delafossite copper aluminum oxide (R3̄m), Ti_Cu center, substituted fraction x = 1/13; TASK; cell spin magnetic moment: 3 μ_B; maximum spin magnetic moment on a single atom: 1.452 μ_B
Cs₃RhF₆ (R3̄), Vac_F⁰ center, 30 atoms/cell; DFT (r2SCAN); cell spin magnetic moment: 1 μ_B; maximum spin magnetic moment on a single atom: 0.754 μ_B
tetragonal lead(II) oxide, Y_Pb center, substituted fraction x = 1/16; rVV10 (remark: doubtful: the moment doesn't fit the electron count, so bands are partly filled on this k-mesh); cell spin magnetic moment: 0.852 μ_B; maximum spin magnetic moment on a single atom: 0.050 μ_B
CaGd₂O₄ (Fd3̄m), N_O center, substituted fraction x = 1/16; DFT (PBEsol) (remark: doubtful); cell spin magnetic moment: 55 μ_B; maximum spin magnetic moment on a single atom: 6.852 μ_B
sulfur trioxide (SO₃) (P2₁/c), Sb_S center, substituted fraction x = 1/8; rVV10; cell spin magnetic moment: 1 μ_B; maximum spin magnetic moment on a single atom: 0.465 μ_B
YCrO4F (C2/m), Br substituting for O (site 1 of 3), 1 in 16; DFT (r2SCAN); cell spin magnetic moment: 1 μ_B; maximum spin magnetic moment on a single atom: 0.782 μ_B
K₂LiSb (Cmcm), Liᵢ⁰ center, 32 atoms/cell; DFT (r2SCAN) (remark: doubtful: the moment doesn't fit the electron count, so bands are partly filled on this k-mesh); cell spin magnetic moment: 0.750 μ_B; maximum spin magnetic moment on a single atom: 0.071 μ_B
c-zirconium(IV) nitride (I4̄3d), Ni_Zr center, substituted fraction x = 1/12; DFT (PBEsol) (remark: doubtful); cell spin magnetic moment: 1.399 μ_B; maximum spin magnetic moment on a single atom: 0.687 μ_B
angelellite (Fe4As2O11) (P-1), neutral O vacancy (site 2 of 6), 34-atom cell; optB88-vdW (remark: not the ground state); cell spin magnetic moment: 36 μ_B; maximum spin magnetic moment on a single atom: 3.947 μ_B
Ba₂BiTaO₆ (R3̄), Re_Ta center, substituted fraction x = 1/4; r2SCAN+rVV10; cell spin magnetic moment: 2 μ_B; maximum spin magnetic moment on a single atom: 1.100 μ_B
SrNi₂TeO₆ (R3), Cuᵢ⁰ center, 40 atoms/cell; r2SCAN+rVV10; cell spin magnetic moment: 1 μ_B; maximum spin magnetic moment on a single atom: 1.611 μ_B
cubic mercury telluride (F4̄3m), Zr_Hg center, substituted fraction x = 1/16; PBEsol+SOC (remark: doubtful: the moment doesn't fit the electron count, so bands are partly filled on this k-mesh); cell spin magnetic moment: 0.997 μ_B; maximum spin magnetic moment on a single atom: 0.503 μ_B; max. abs. orbital moment on a single atom: 0.016 μ_B
Mg₈O₂AsS₅ (Cm), distant pair; r2SCAN+D3(BJ)-ATM; cell spin magnetic moment: 2 μ_B; maximum spin magnetic moment on a single atom: 0.462 μ_B; E_int of the pair (< 0 for attraction): 0.072 eV
Sr2NiZn2P3 (P63/mmc), Cu substituting for Zn, 1 in 12; DFT (PBEsol) (remark: doubtful: two programs disagree under PBEsol); cell spin magnetic moment: 0.036 μ_B
LaNiO2 (P4/mmm), Ba substituting for La, 1 in 8; MVS (remark: doubtful); cell spin magnetic moment: 6.639 μ_B; maximum spin magnetic moment on a single atom: 0.801 μ_B
In₂PSb (P3m1), In_P⁰ center (site 2 of 3), 36 atoms/cell; PBE0 (remark: doubtful: the moment doesn't fit the electron count, so bands are partly filled on this k-mesh); cell spin magnetic moment: 1 μ_B; maximum spin magnetic moment on a single atom: 0.142 μ_B